Bi3Sc9CN2 (space group P-3m1) / optB88-vdW (remark: doubtful: it includes the strain energy of another functional's geometry) / enthalpy of mixing ΔH_mix from the Pm-3m end members Sc3BiN and Sc3BiC -1.793 meV per atom